AlEt3 adsorbed on β-Si3N4(0001) with 6.0 OH and 6.0 NH per nm², coverage 0.67 per nm², intact / RPBE-D3//r²SCAN+rVV10 (remark: not checked against measurements; counts from the monomer, though the vapour can be largely dimers; the surface is metastable, as it has a lower form) / adsorption energy (negative if bound) -1.03 eV
C2H2 on partially silylated alpha-cristobalite SiO2(101) with 2.4 OSiMe3 and 2.4 OH per nm², coverage 0.61 per nm², intact / rev-vdW-DF2//r²SCAN+rVV10 (remark: not checked against measurements; one of several forms of this termination; at best metastable, as a reacted form is lower in r2SCAN+rVV10) / adsorption energy (negative if bound) -0.31 eV
SiH3(NiPr2) adsorbed on fluorinated monoclinic HfO2(-111), with 18.3 F per nm², coverage 0.76 per nm², intact / HSE06-D3//r²SCAN+rVV10 (remark: not checked against measurements; the surface is metastable, as it has a lower form; a bond of the surface opens) / adsorption energy (negative if bound) -1.05 eV
RuO4 on the bare Y2O3(111) surface, bixbyite structure, coverage 0.52 per nm², intact / r²SCAN+rVV10 (remark: not checked against measurements; the gap nearly closes, so it's sensitive to the cell and method) / adsorption energy (negative if bound) -1.63 eV